First-principles data

BC2Ca3La6Sn3 (space group C2/m) by PBEsol => ΔHf -0.41 eV/atom